crystal	space group	system	functional	remark	result
β-Si3N4	P63/m	Ir on Si's site, charge -2, spin 1/2, about C1 symmetry, nucleus: Si with 4 N at 1.63 to 1.75 Å, 3.16 Å from the atom with the most spin	r²SCAN on HSE06 geometries	the ground state is unsure	spin density integrated over the atom's Voronoi cell 0.006 electrons
H$_2$(ads) → 2 H(ads) on acac-covered Mo(110) (1.7 ligands nm⁻²)	-	1.75 nm² cell, acac: acetylacetonate	r²SCAN+rVV10//rev-vdW-DF2	the same calculation in rev-vdW-DF2 missed its lab check on clean surfaces' barriers; the search may have missed a lower arrangement of the layer; the clean surface's cell may differ in width	transition-state energy relative to that on the clean surface, both referenced to the gas phase 0.04 eV
amorphous InGaZnO_x (In/Ga/Zn molar ratio 3/1/2)	-	O atom (bonded to 1 In, 1 Ga and 2 Zn; 3.29 Å from the defect) at an O vacancy with one H 4.0 Å away (charge -1; as H on metal; the missing O was bonded to 2 In and 2 Zn; the metals nearest to the vacant site are In at 1.3 Å, In at 1.7 Å, In at 2.8 Å, Zn at 3.8 Å and Ga at 3.8 Å)	DFT-r2SCAN	such values missed their lab check; a learned potential made the glass; metals trap two of the electrons, and in HSE06 such forms are almost never as stable as charge +1	¹⁷O NMR quadrupolar coupling parameter C_Q 2.76 MHz; EFG asymmetry parameter η 0.76
amorphous InGaZnO_x (In/Ga/Zn molar ratio 1/1/2)	-	Ga atom (with a share of the trapped electrons; neighbours O at 1.84, 1.89 and 1.93 Å; nearest metal Ga at 2.44 Å; 1.74 Å from the defect) at an O vacancy holding one H (charge -1; as H on metal; the missing O was bonded to 2 Ga and 1 Zn; nearest metals Ga at 1.5 Å, Ga at 1.7 Å, Zn at 2.1 Å, Zn at 3.2 Å and Zn at 3.4 Å)	DFT-r2SCAN	such values missed their lab check; a learned potential made the glass; metals trap two of the electrons, and in HSE06 such forms are almost never as stable as charge +1; the sign means little, as η is near 1	nuclear quadrupole coupling constant C_Q of ⁷¹Ga 15.1 MHz; EFG asymmetry parameter η 0.85
gas-phase dissociation CoCp(CO)(OH2)⁻ (in loosely held pieces) → Co(CO)(OH2) + Cp⁻	-	-	ωB97M-V//ωB97X-D3(BJ)	not checked against measurements; spin-contaminated	dissociation energy D_0 2.22 eV
layered hexagonal (held flat) AlN with Mg on 25% of the cation sites and Hf on 25% of the cation sites, with the dopants filling adjacent basal planes in turn	-	stress-free, Al24Mg12Hf12N48 cell	DFT-r2SCAN	not checked against measurements	energy referenced to the wurtzite polymorph 21.3 meV per formula unit
cubic Cu (copper)	Fm$\bar{3}$m, #225	2D triangular Cu_10 cluster adsorbed on the (111) facet, unreconstructed, one layer high on the crystal's own sites, 6×6 cell, bounded by B steps (triangular microfacets)	DFT-PBEsol	-	work function 4.5 eV
pre-reaction complex of the gas-phase protolysis Ta(CH$_3$)$_3$Cl$_2$ + PH$_3$ → Ta(CH$_3$)$_2$(PH$_2$)Cl$_2$ + CH$_4$	-	singlet	ωB97X-D3(BJ)	-	interatomic distance R(Ta-C) for the bond cleaved during the reaction 2.19 Å; Mayer bond index of the Ta-C bond that the reaction cleaves 1.05; interatomic distance R(H-P) for the bond cleaved during the reaction 1.41 Å; Mayer bond index of the H-P bond that the reaction cleaves 0.96; Ta–P separation for the bond created by the reaction 2.60 Å; MBO(Ta–P) for the bond formed during the reaction 0.65
SiH$_4$ adsorbed on Si-terminated IrSi(011) (axes b < a < c) with 5.7 F per nm² adsorbed beforehand	-	1.57 nm² cell	rev-vdW-DF2	the surface itself rearranges; an adsorbed state may be short-lived; it may split as it lands; the layer has a lower arrangement that the search missed	net Bader charge of the adsorbate 0.18 e; Δφ on adsorption -0.46 eV; highest unscaled harmonic adsorbate frequency ω$_{max}$ 2240 cm^-1
sapphire (aluminum(III) oxide)	-	($\mathrm{Hf_{Al}}$ + $\mathrm{Hf_{Al}}$) complex, charge -1, spin 1/2, about Ci symmetry, nucleus: O with 3 Al at 1.83 to 1.97 Å and 1 Hf at 2.07 Å, 2.07 Å from the atom with the most spin, mean of 2 alike	DFT-HSE06	-	isotropic hyperfine interaction with the oxygen-17 nucleus -1.29 MHz; electron–nuclear dipolar coupling constant T for ¹⁷O (A∥ = A$_{iso}$ + 2T) -3.11 MHz; oxygen-17 quadrupole coupling constant (QCC) 2.66 MHz; EFG asymmetry parameter η 0.81; spin density integrated over the atom's Voronoi cell 0.040 electrons; N$_p$↑ − N$_p$↓ in the atom's PAW sphere 0.008 electrons
bare θ-TaN(0001), ending in Ta	-	surface Ta atom (bonded to H and 3 N, and to O of the adsorbate; level with the adsorbate-free surface's top heavy atom; one of 2 alike) beside reacted MeOH (split into CH3O (on Ta) and H (on Ta)), coverage 1.12 per nm²	r²SCAN ΔSCF on r²SCAN+rVV10 geometries	its lab check passed, but had no case like this; the surface is metastable, as it has a lower form; other products may be lower	E$_B$(Ta 4f7/2) − E$_B$(substrate Ta 4f7/2) -0.48 eV; Ta 4f7/2 BE shift from the substrate line (initial-state part only) -0.04 eV; Ta 4f7/2 XPS shift due to final-state effects, measured from the substrate's own peak -0.44 eV
reaction of HF with SiF$_3$–OSiH$_3$ (model compound for SiO$_2$) that cleaves the Si–O linkage in aqueous solution	-	1 further explicit water, etchant at 1 mol/L, associative path	r²SCAN-D4/SMD//B3LYP-D4	this method missed its lab check; a structure keeps a stray imaginary mode	Gibbs energy ΔG of the 2nd intermediate (addition complex) relative to the infinitely separated reactants at 25 °C 16.4 kJ mol⁻¹
dissociation of adsorbed N$_2$O into adsorbed N$_2$ and O on the Ir(111) surface precovered with 1.9 MeCp ligands per nm²	-	1.61 nm² cell	r²SCAN+rVV10//rev-vdW-DF2	the same calculation in rev-vdW-DF2 missed its lab check on clean surfaces' barriers	forward activation barrier from the adsorbed reactant 0.04 eV; reverse activation barrier from the separately adsorbed products 2.23 eV; transition-state energy referenced to the vapor-phase reactant -1.00 eV
(101)-oriented alpha-cristobalite SiO$_2$ with 4.9 Q3 Si-OH surface sites per nm²	-	band of the bend of OH bonded to Si (mixed with the Si-O stretch of OH bonded to Si; motion of the slab's own bonds; 5 modes per cell) at the reacting site after the step Hf-O-H* + ZrCl4 → Hf-O-ZrCl3* + HCl (earlier: HfCl4 binds at O-H and loses Cl as HCl, then H2O replaces the grafted group's Cl with OH, releasing HCl (three times)), 1.6 nm² cell	rev-vdW-DF2	such values missed their lab check in r2SCAN+rVV10; the product may have lower forms	intensity-weighted band center in the harmonic approximation 887 cm^-1
SiH$_3$SiH$_2$SiH$_2$ adsorbed at Ni/Si-terminated NiSi(111) with 1.3 nm⁻² of pre-adsorbed iPr-amd	-	1.54 nm² cell, iPr-amd: N,N'-diisopropylacetamidinate	rev-vdW-DF2	-	shortest Si_ads–Si_surf distance 2.30 Å; shortest interfacial Si–Ni bond, adsorbate Si to surface Ni 2.58 Å; shortest interfacial H–Ni bond, adsorbate H to surface Ni 1.77 Å; maximum Si–H bond distance in the adsorbate 1.58 Å; largest Si-Si bond length inside the adsorbate 2.36 Å
cubic Si (elemental silicon)	Fd$\bar{3}$m, #227	Cd substituting for Si at the 30° Shockley partial, Burgers vector 1/6⟨112⟩, line along ⟨110⟩, glide plane (111), core structure: glide set, with its core atoms paired along the line, one defect per 15.4 Å of line	DFT-r2SCAN	-	d$_{min}$(Cd–X) in bulk, X = any neighboring atom, charge state -1 2.48 Å; Lowdin charge of Cd, bulk defect in charge state -1 1.28 e; Hirshfeld magnetic moment of Cd in the bulk in charge state -1 0.14 Bohr magnetons
monoclinic hafnium(IV) oxide	-	($\mathrm{N_{O}}$ + $\mathrm{Ta_{Hf}}$) complex, charge +1, spin 1/2, on the O site with 3 Hf at a mean 2.08 Å, about C1 symmetry, nucleus: Hf with 6 O at 2.03 to 2.24 Å and 1 N at 2.22 Å, 2.22 Å from the atom with the most spin	DD-PBE0 on HSE06 geometries	hardly checked against measurements for such a metal; this charge is never the stable one; the isotropic part lacks core polarization	¹⁷⁷Hf Fermi contact hyperfine interaction -15.6 MHz; axial part (A∥ − A$_{iso}$)/2 of the ¹⁷⁷Hf hyperfine tensor -0.60 MHz
Co atom inserted into amorphous TeO$_2$	-	charge 0, mean over cells' lowest sites	PBEsol on r²SCAN geometries	not checked against measurements; a learned potential made the glass	insertion energy relative to bulk Co 0.74 eV; dissolution energy with respect to a free Co atom -5.08 eV
amorphous InGaZnO_x (In/Ga/Zn molar ratio 5/1/3)	-	O atom (bonded to 2 In and 2 Zn; 3.94 Å from the defect) at an O vacancy holding two H (charge +2; as one H on metal and a hydroxyl; the missing O was bonded to 2 In, 1 Ga and 1 Zn; nearest metals In at 2.2 Å, Zn at 2.2 Å, In at 2.3 Å, Ga at 2.3 Å and In at 3.4 Å)	DFT-r2SCAN	not checked against measurements; a learned potential made the glass; without the cell's charged background, about 0.2 eV higher per unit of positive charge; with the core hole its sign may differ	O 1s binding energy shift without final-state effects, relative to the O average in the defect-free film 0.28 eV; O 1s binding energy shift in the initial-state approximation, relative to the same atom without the defect 0.03 eV
bare Ru(0001) surface	-	ordered monolayer of the sulfonic acid C6H6O3S (R-SO3H → RSO3* + ½ H2, R = phenyl), 3.17 molecules per nm², 1 per cell	optB88-vdW on rev-vdW-DF2 geometries	not checked against measurements	average reaction energy per adsorbate (uncoated surface and gas as reference, negative = favourable) -2.14 eV
N on O's site near the interface of amorphous HfO2 on amorphous In2O3	-	2.3 Å into the amorphous In2O3 from interface 1	TASK	one site in one model; one charge is only metastable; the glass itself may hold the carrier; includes a wider rearrangement of the stack; its depth differs with its charge; the same calculation in HSE06 missed its lab check	E$_t$ − E$_v$ (+6/+5), a-In$_2$O$_3$ -0.51 eV
bare Rh(111)	-	ordered monolayer of the amine C8H19N (R-NH2 → RNH2*, R = octyl), 4.6 molecules per nm², 2 per cell	rev-vdW-DF2	this kind of calculation missed its lab check; such changes were mostly too negative	ΔΦ -3.13 eV
interstitial H near the interface of SiO2 on relaxed Si0.5Ge0.5(001)	-	8.6 Å into the Si0.5Ge0.5 from interface 1, bonded to 2 Si at charge +1, bonded to 1 Si at charge -1	TASK	one site in one model; shallow levels aren't counted	lowest-energy charge state with the Fermi level at the Si$_{0.5}$Ge$_{0.5}$ valence band edge 1 e; stable charge state at the CBM of Si$_{0.5}$Ge$_{0.5}$ -1 e
amorphous Ga-Zn oxide (Ga:Zn = 1:2)	-	O atom (bonded to 2 Ga and 1 Zn; to 2 Ga and 2 Zn without the defect; 3.12 Å from the defect) at interstitial H (charge -1; as H on metal; nearest metals Ga at 1.5 Å, Ga at 2.6 Å, Zn at 2.9 Å, Zn at 3.0 Å and Ga at 3.1 Å)	DFT-r2SCAN	such values missed their lab check; a learned potential made the glass; usually not the lowest form at this charge; includes a lasting rearrangement of the glass	¹⁷O NMR quadrupolar coupling parameter C_Q 6.62 MHz; EFG asymmetry parameter η 0.39
adsorbate-free monoclinic ZrO$_2$($\bar{1}$11)	-	band of the Hf-O stretch of O bonded to Hf and two Zr (mixed with the skeletal bend at Zr bonded to seven O; one mode per cell) at the reacting site after the step HfCl4 → HfCl3* + Cl*, 1.3 nm² cell	rev-vdW-DF2	the product may have lower forms	⟨d⟩ of the stretching bonds 1.980 Å
bilayer of GaSe-type Ga2SSe (S-Ga-Ga-Se from the bottom) on ZrS2 in AbC BccB stacking	-	sites lettered from the bottom, anions in capitals, strained to a common lattice	rev-vdW-DF2	not checked against measurements	calculated energy band gap 0.8 eV
Si-Cl bond cleavage in Si(SiH$_3$)$_3$-Cl (cluster model of halogen-etched Si) by aqueous OH⁻	-	4 further explicit waters, etchant at 1 mol/L, associative path	ωB97M-V/SMD//B3LYP-D4	this method missed its lab check	ΔE$_{el}$(separated reactants → reactant complex) -35.2 kJ mol⁻¹; adduct-intermediate electronic energy measured from the reactants at infinite separation -47.2 kJ mol⁻¹; E$_{el}$(TS2, Si–Cl breaking and 2 H transfers) − E$_{el}$(separated reactants) -45.9 kJ mol⁻¹; ΔE$_{elec}$ of the product complex vs. separated reactants -143.6 kJ mol⁻¹
cubic Au (gold)	Fm$\bar{3}$m, #225	suspended (111)-oriented film, 0.71 nm in thickness,, 3 atomic layers, with 6.8 Cl atoms/nm² adsorbed in an ordered layer on the top face	DFT-r2SCAN	this method missed its lab check on elements' work functions	mean work function φ (upper and lower surfaces) 5.77 eV
tetragonal P42/nmc HfO$_2$ co-doped with Sc on 6.25% of cation sites and H on 3.12% of anion sites	-	stress-free, one quasi-random Hf30Sc2O62H2 cell	DFT-PBEsol	not checked against measurements; the cell is held, and may deform if free	mean optical dielectric constant 5.19
2H-aluminium nitride	-	($\mathrm{Sc_{Al}}$ + $\mathrm{V_{N}}$) complex, charge -2, spin 1/2, about C1 symmetry, nucleus: Al with 4 N at 1.85 to 1.90 Å, 5.28 Å from the atom with the most spin	DD-PBE0 on HSE06 geometries	-	e²qQ/h of ²⁷Al -3.60 MHz; spin density integrated over the atom's Voronoi cell 0.009 electrons
a single Pt adatom on bare RuAl(110)	-	-	rev-vdW-DF2	the same calculation in r2SCAN+rVV10 missed its lab check on barriers	hopping diffusion barrier E$_{hop}$ along the lowest-barrier direction 0.534 eV
clean Ta(110) surface	-	O atom (bonded to C, and to 3 Ta of the surface) of intact adsorbed HCOOH, coverage 0.81 per nm²	r²SCAN ΔSCF on r²SCAN+rVV10 geometries	not checked against measurements	O 1s BE shift (after adding the work function of the surface without adsorbates, reference: O attached to C in HCOOH vapor) -1.82 eV; O 1s BE shift, initial-state part (adsorbate-free surface WF added, reference: O bonded to C in gas-phase HCOOH) 2.44 eV; O 1s BE shift due to final-state effects, referenced to O bound to C in HCOOH vapor (WF of the adsorbate-free surface added to the BE) -4.26 eV